Computed values

Q: What does HSE give for MgAuCsTe₂ (space group Cmme, #67) (under biaxial strain of -3% in the (010) plane)?
A: The calculated smallest direct gap is 3.010 eV, the energy difference ΔE with respect to the unstrained lattice is 5.651 meV atom⁻¹ and the mean in-plane stress σ∥ (positive = tensile) is -0.850 GPa.

Task: estimate the PET-OMat-S (machine-learned potential) result for MoW₃C₂Si₂ (space group P3m1, #156) (remark: without LO-TO splitting).
Answer: maximum zone-center phonon frequency (no LO-TO splitting) 589 cm^-1

Q: What does GGA-PBEsol give for LuY₂La₃Sb₃As₃ (space group Cm, #8)?
A: The lowest zone-center optical phonon frequency (negative if imaginary) is 73.81 cm^-1.

Q: What does GGA-PBEsol give for ZnK₂MgF₆ (space group Fm3̄m, #225)?
A: The arithmetic mean of the Voigt and Reuss shear moduli is 40.46 GPa, the Young's modulus E in the Hill approximation is 103.0 GPa, the stiffness matrix element C11 is 133.2 GPa, the stiffness matrix element C12 is 46.84 GPa and the stiffness matrix element C44 is 38.75 GPa.